First-principles data

r2SCAN+rVV10 predicts that an unsupported 6-cation-layer (001) slab cleaved from ferroelectric o-HfO₂ (Pca21) (26 Å² surface cell with 1 N on the positive face and 1 F on the negative, each in place of one O, polar along [001]) (remark: not checked against measurements) has a specific surface energy (mean of both faces, relative to the crystal and free HF and NH3 and H2O at 0 K) of 2.66 J m-2, an energy relative to the bulk monoclinic (P21/c) phase and free HF and NH3 and H2O at 0 K of 770.9 meV per cation, a parent-crystal ΔE vs. bulk monoclinic (P21/c) of 44.8 meV per cation and a vacuum level offset ΔE_vac (positive polar face minus negative polar face) of -0.35 eV.

r2SCAN on r2SCAN+rVV10 geometries predicts that a substrate-free ZrO₂ film 5 cation layers thick, cut parallel to the (101) plane of the tetragonal P42/nmc crystal (indexing cell: 3.6 × 3.6 × 5.2 Å, adsorbate: O (as peroxide), coverage per face: 4 O per 45 Å² cell) (remark: not checked against measurements) has a specific surface energy (mean of both faces, relative to the crystal and free O2 at 0 K) of 2.02 J m-2, an energy measured from the monoclinic (P21/c) bulk and a reservoir of free O₂ at 0 K of 653.5 meV per cation, a parent-crystal ΔE vs. bulk monoclinic (P21/c) of 79.8 meV per cation, an energy change on O₂ uptake by the bare film to form peroxide, per oxygen atom added (negative if favored) of 0.555 eV and an absolute difference in E_vac between the top and bottom surfaces of 0.15 eV.

one-shot HSE06 on r2SCAN+rVV10 orbitals and geometries gives an unsupported 6-cation-layer (100) slab cleaved from ferroelectric o-Hf₀.₅Zr₀.₅O₂ (Pca21) (polarization along c, alternating Hf/Zr cation planes, biaxially strained by +3%, bare surfaces) (remark: not checked against measurements; it may have no barrier to the lower form; only metastable) a specific surface energy (mean of both faces, relative to the equally strained crystal) of 1.62 J m-2 and an E − E_bulk(monoclinic P21/c, unstrained) of 610.6 meV per cation.